| formula | space group | system | functional | result |
|---|---|---|---|---|
| monoclinic ZrV2SnSe8 | C2 | ultrathin sheet, 1 layer | rMS-RPBEl | electronic DOS in a window of about ±0.2 eV centered on the Fermi energy 0.275 states/eV per atom; spin polarization near the Fermi level 65.06 %; maximum local spin moment 1.419 μB |
| V3Mo2 | R-3m | (11-20) surface, 6.3 Å film | HISS | electronic DOS in a window of about ±0.2 eV centered on the Fermi energy 0.866 states/eV per atom |